Simulation summary

CSe2 (space group P42/mnm), +0.75% shear strain between [110] and [001] | rVV10 (remark: doubtful) | hole mass (harmonic mean over directions) 0.949 m_e
monoclinic As2 Nb1 (space group C2/m, No. 12), C2/m starting geometry | PBEsol | bulk modulus 139 GPa
tetragonal Ir1 Ni3 Si4 Zr2 (space group P-4m2, No. 115), +0.5% isotropic strain within the (001) plane | LDA | density of states within about 0.2 eV of the Fermi level 0.396 states/eV per atom
tetragonal Pb3 Se1 Te2 (space group I4/mmm, No. 139) | WC | volume 32.4 Å³/atom
rhombohedral In3 O6 Sc1 (space group R-3, No. 148) | r2SCAN | density 6.237 g/cm³ | mean distance to the nearest neighbour 2.112 Å | lattice constant a 9.125 Å | lattice constant c 10.75 Å | mean distance from the In site to its 6 nearest neighbours 2.206 Å
Ti3Fe4Ga (space group P4/mmm) | PET-OMat-S (machine-learned potential) | bulk modulus 173 GPa
trigonal C2 Hf2 Ti1 W3 (space group P3m1, No. 156) | LDA | density of states within about 0.2 eV of the Fermi level 0.941 states/eV per atom
β-Nb2C, uniaxial strain ε = -1% along [11-20] | r2SCAN | density of states within about 0.2 eV of the Fermi level 0.404 states/eV per atom | energy relative to the unstrained cell 1.493 meV/atom | uniaxial stress, positive in tension -3.216 GPa
trigonal ordered Cs0.5K2.5Sb (space group P3m1, No. 156) | LDA | volume 40.2 Å³/atom
AgCu2PTe4 (space group I-42m) | PBE0 (remark: doubtful) | calculated band gap 1.37 eV
monoclinic Ag1 Au1 Ni2 Sb4 (space group P2/m, No. 10) | PET-OMat-S (machine-learned potential) | formation energy -0.15 eV/atom
monoclinic Cd1 Na6 Sn2 (space group C2/m, No. 12) | r2SCAN | formation energy -0.24 eV/atom